Simulation summary

Formula; System; Functional; Remark; Result
bare TiN(100) surface; "MoCl5 adsorbed on a full inhibitor layer of p-toluidine (bound by toluidine → C7H8N* + ½ H2; 5.6 per nm²), less one molecule per cell,, 1.78 nm² cell, gas at 10 Pa"; transition-state theory on rev-vdW-DF2//r²SCAN+rVV10; "not checked against measurements; each molecule is taken to wait as the bound ion; the adsorbed precursor is ionized, so this holds only at about one per cell; with estimated vibrations"; log10 of the equilibrium fractional coverage by the intact molecule at 400 °C, ignoring reactions -5.6
a-HfO₂ with an OH site density of 6.7 sites/nm²; "reaction O-H* + HfCl4 → O-HfCl3* + HCl at a full inhibitor layer of 1,3-dimethylimidazol-2-ylidene (bound by IMe + H* → C5H9N2*; 0.8 per nm²), 1.19 nm² cell, gas at 10 Pa"; transition-state theory on ωB97M-V//r²SCAN+rVV10; "not checked against measurements; from a constrained structure, not a true saddle; one patch of a glass that a learned potential made; the products lie above the transition state; with estimated vibrations"; "log10 of the site-normalized net reaction rate in s⁻¹ at 150 °C, with competing channels neglected -6.8; log10 of the site-normalized net reaction rate in s⁻¹ at 250 °C, with competing channels neglected -2.7; log10 of the site-normalized net reaction rate in s⁻¹ at 350 °C, with competing channels neglected -0.1"
a-SiO₂ with an OH site density of 4.1 sites/nm²; "reaction O-[C10H23Si]* + HfCp(NMe2)3 → O-Hf(C5H5)(NMe2)2* + [C10H23Si]NMe2 (HfCp(NMe2)3 = (cyclopentadienyl)tris(dimethylamido)hafnium) at a full inhibitor layer of (dimethylamino)dimethyl(octyl)silane (bound by SiMe2(nOct)(NMe2) + H* → SiC10H23* + C2H7N; 2.8 per nm²), 1.45 nm² cell, gas at 10 Pa"; transition-state theory on rev-vdW-DF2//r²SCAN+rVV10; "not checked against measurements; a higher saddle may lie on the way; an unconfirmed saddle; one patch of a glass that a learned potential made; the slab has a lower form; with estimated vibrations"; "Arrhenius activation energy at 250 °C, relative to the adsorbed state 3.96 eV; log10 of the rate constant from the adsorbed state in s⁻¹ at 250 °C -27.9; log10 of the fraction of impinging molecules that react at 250 °C -38.5"
bare W(110); "reaction MoOF4 → MoOF4* (between the inhibitors) at a full inhibitor layer of butanethiol (bound by BuSH → C4H9S* + ½ H2; 6.1 per nm²), less one molecule per cell,, 1.48 nm² cell, gas at 10 Pa"; transition-state theory on optB88-vdW//r²SCAN+rVV10; "not checked against measurements; from a constrained structure, not a true saddle; the adsorbed precursor is ionized, so this holds only at about one per cell; the reference layer relaxed to a lower form; the top may be a constrained point on the way into the layer; with estimated vibrations"; log10 of the rate constant from the adsorbed state in s⁻¹ at 400 °C 9.9